{"formula": "Cu2CoMnO4", "sg": "I-4m2", "xc": "DFT-PBEsol", "D(E) averaged from about 0.2 eV below to about 0.2 eV above EF [states/eV per atom]": 0.427, "near-EF spin polarization [%]": 35.75, "largest local magnetic moment (spin contribution) [Bohr magnetons]": 3.573}
{"formula": "O₉Pb₃Ti₂Zr", "sg": "P4mm", "case": "under uniaxial strain of +2.4% in the [001] direction, other dimensions fixed", "xc": "PBE0", "calculated band gap [eV]": 3.91}
{"formula": "TaW", "sg": "Cmmm", "xc": "DFT-PBEsol", "calculated band gap [eV]": 0.00}
{"formula": "CuF2", "case": "sheet", "xc": "DFT-PBEsol", "valence band maximum below the vacuum level [eV]": 7.53}